DFT results

the Al$_{2}$Zn$_{2}$Pd$_{3}$(0001) surface [#166] (6.8 Å film) was studied in DFT (PBEsol), where its work function equals 4.17 eV.

Within r2SCAN+SOC, the In$_{2}$PtSc(001) surface [#63] (11.4 Å film) is found to have a work function of 4.05 eV.

Within DFT (r2SCAN), the MoW$_{6}$(100) surface [#139] (7.9 Å film) (remark: doubtful: the cells may differ in a second way, such as a distortion that only some of them made, so their differences needn't come from the stated change) is found to have a work function of 4.11 eV.

the ZnCu$_{2}$Y(100) surface [#62] (6.8 Å film) was studied in MVS, where its work function equals 4.14 eV.

Within DFT (PBEsol), the Al$_{3}$Nb$_{5}$(101) surface [#140] (11.3 Å film) is found to have a work function of 4.23 eV.

Within r2SCAN+SOC, the AgAuLaGe$_{2}$(100) surface [#119] (6.5 Å film) is found to have a work function of 3.95 eV.

the GaTi$_{2}$N MAX phase(10$\bar{1}$0) surface (12.9 Å film) was studied in hybrid DFT (HSE06), where its work function equals 3.88 eV.

Within DFT (r2SCAN), the Ti$_{4}$HfN$_{4}$(001) surface [#87] (8.4 Å film) is found to have a work function of 2.76 eV.